Computed values

compound; case; functional; remark; highest filled level relative to the polar Pca21 phase's (aligned at the anions) [eV]; lowest empty level relative to the polar Pca21 phase's (aligned at the anions) [eV]
monoclinic Hf0.5Zr0.5O2 (P21/c) alloyed with Si at 6.25% of the metal sites; zero stress, one Hf15Zr15Si2O64 special quasirandom structure (SQS); HSE06 on r²SCAN+rVV10 geometries; not checked against measurements; -0.03; -0.07
tetragonal (P42/nmc) phase of ZrO2 doped with Mn on 6.25% of cation sites, with 3.12% of the O sites vacant for charge compensation; zero stress, one Zr30Mn2O62 special quasirandom structure (SQS); HSE06 on r²SCAN+rVV10 geometries; not checked against measurements; 0.00; 0.48
monoclinic Hf0.5Zr0.5O2 (P21/c) containing W substituents at 6.25% of cation sites, with charge neutrality kept by cation vacancies at 3.12% of cation sites; zero stress, one Zr15Hf14W2O64 special quasirandom structure (SQS); HSE06 on r²SCAN+rVV10 geometries; not checked against measurements; -0.08; -0.08
layer-ordered Si-doped m-ZrO2 (P21/c, 12.5% of cations, consecutive cation planes filled in turn normal to the polar phase's a direction); unstrained Zr28Si4O64 supercell; HSE06 on r²SCAN+rVV10 geometries; not checked against measurements; 0.12; -0.03
monoclinic (P21/c) Hf0.5Zr0.5O2 with Fe on 12.5% of the cation sites and compensating vacancies on 3.12% of the O sites; stress-free, one quasi-random Hf14Zr14Fe4O62 cell; HSE06 on r²SCAN+rVV10 geometries; not checked against measurements; -0.04; 0.08
ZrO2, tetragonal, S.G. P42/nmc, cation sites 3.12% Ca and 6.25% Ta; zero stress, one Zr29Ta2CaO64 special quasirandom structure (SQS); HSE06 on r²SCAN+rVV10 geometries; not checked against measurements; -0.13; 0.16
HfO2 in the antipolar Pbca phase with W substituting on 12.5% of cation sites and cation vacancies on 6.25% of cation sites compensating the charge; zero stress, one Hf26W4O64 special quasirandom structure (SQS); HSE06 on r²SCAN+rVV10 geometries; not checked against measurements; 0.02; -0.40
tetragonal (P42/nmc) phase of ZrO2 doped with B on 12.5% of cation sites, with 3.12% of the O sites vacant for charge compensation; zero stress, one Zr28B4O62 special quasirandom structure (SQS); HSE06 on r²SCAN+rVV10 geometries; "not checked against measurements; the polar phase is strongly distorted; the tetragonal cell is distorted, and is tetragonal only on average"; -0.01; -0.05
tetragonal (P42/nmc) ZrO2 with Ce on 12.5% of the cation sites; stress-free, one quasi-random Zr28Ce4O64 cell; HSE06 on r²SCAN+rVV10 geometries; not checked against measurements; -0.17; 0.09
tetragonal (P42/nmc) Hf0.5Zr0.5O2 with Al on 3.12% of the cation sites and F on 1.56% of the anion sites; stress-free, one quasi-random Zr16Hf15AlO63F cell; HSE06 on r²SCAN+rVV10 geometries; not checked against measurements; -0.13; 0.06
Hf0.5Zr0.5O2:Y,Ge (P21/c monoclinic), Y on 12.5% and Ge on 6.25% of cation sites, compensating vacancies on 3.12% of O sites; zero stress, one Hf13Zr13Y4Ge2O62 special quasirandom structure (SQS); HSE06 on r²SCAN+rVV10 geometries; not checked against measurements; 0.08; -0.10
Ni-doped monoclinic Hf0.5Zr0.5O2 (P21/c) with Ni on 6.25% of cation sites and charge-compensating vacancies on 3.12% of O sites; zero stress, one Hf15Zr15Ni2O62 special quasirandom structure (SQS); HSE06 on r²SCAN+rVV10 geometries; not checked against measurements; 0.00; -0.10
antipolar orthorhombic (Pbca) ZrO2 doped with 6.25 cat.% Ni, charge-compensated by oxygen vacancies on 3.12% of the O sites; zero stress, one Zr30Ni2O62 special quasirandom structure (SQS); HSE06 on r²SCAN+rVV10 geometries; not checked against measurements; -0.23; -0.21
monoclinic (P21/c) HfO2 with Y on 12.5% of the cation sites, Si on 6.25% of the cation sites and compensating vacancies on 3.12% of the O sites; stress-free, one quasi-random Hf26Y4Si2O62 cell; HSE06 on r²SCAN+rVV10 geometries; "not checked against measurements; the polar phase is strongly distorted"; 0.05; -0.13
antipolar orthorhombic (Pbca) Hf0.5Zr0.5O2 with Ta on 3.12% of the cation sites and N on 1.56% of the anion sites; stress-free, one quasi-random Zr16Hf15TaO63N cell; HSE06 on r²SCAN+rVV10 geometries; not checked against measurements; -0.19; -0.10
Hf0.5Zr0.5O2, tetragonal, S.G. P42/nmc, cation sites 12.5% Al and 12.5% Ta; zero stress, one Hf12Zr12Al4Ta4O64 special quasirandom structure (SQS); HSE06 on r²SCAN+rVV10 geometries; "not checked against measurements; the tetragonal cell is distorted, and is tetragonal only on average"; -0.24; -0.22